Computed values

| Formula | Symmetry | Method | Result |
|---|---|---|---|
| ScRhSb | Pnma, No. 62 | r²SCAN | occupation n_3d per Sc atom 1.8; scandium 3d band centre (filled states only, Fermi level at zero) -2.17 eV; occupation n_4d per Rh atom 8.5; rhodium 4d band centre (filled states only, Fermi level at zero) -2.69 eV; occupation n_5s per Sb atom 1.5; antimony 5s band centre (filled states only, Fermi level at zero) -10.50 eV |
| MgNiRuSn | F-43m, No. 216 | r²SCAN | occupation n_5p per Sn atom 3.1; tin 5p band centre (filled states only, Fermi level at zero) -4.28 eV |